compound  symmetry  functional  volume [Å³/atom]
K2Te5  Cmcm  r2SCAN+rVV10  36.7
In2BaGe2  Pnma  r2SCAN meta-GGA  28.4